Simulation summary

vdW-DF run on Ir4Ni (R-3m), (10-11) surface, 4.6 Å film finished: work function = 5.19 eV